First-principles data

Calculations on CH3CH2OH* → CH3CHOH* + H* on Rh(111) precovered with 9.9 F/nm² (periodic surface cell of 1.01 square nanometres) with optB88-vdW//rev-vdW-DF2 (remark: the same calculation in rev-vdW-DF2 missed its lab check on clean surfaces' barriers; any barrier to entering the layer is left out) yield a transition-state energy referenced to the vapour-phase reactant of -0.75 eV.

Calculations on the reaction CH3OH* → CH3O* + H* on Mo(110) precovered with 10.7 O per nm² (1.12 nm² cell) with r²SCAN+rVV10//rev-vdW-DF2 (remark: the same calculation in rev-vdW-DF2 missed its lab check on clean surfaces' barriers; the layer has a lower arrangement that the search missed; any barrier to entering the layer is left out) yield a transition-state energy referenced to the vapour-phase reactant of -0.46 eV.

Calculations on CH3OH(ads) → CH2OH(ads) + H(ads) on Ru(10-15) with 1.2 nm⁻² of preadsorbed 2,3-dimethylbutadiene (1.69 nm² cell, dmbd: 2,3-dimethylbutadiene) with RPBE//rev-vdW-DF2 (remark: any barrier to entering the layer is left out) yield a transition-state energy referenced to the vapour-phase reactant of 0.30 eV.

With optB88-vdW//rev-vdW-DF2, we obtain for the reaction N2H4* → NH2NH* + H* on Ir(111) precovered with 7.8 CO per nm² (1.03 nm² cell) (remark: the same calculation in rev-vdW-DF2 missed its lab check on clean surfaces' barriers; the layer rearranges into a higher form than its reference, and a lower one may exist; any barrier to entering the layer is left out) a transition-state energy referenced to the vapour-phase reactant of -0.53 eV.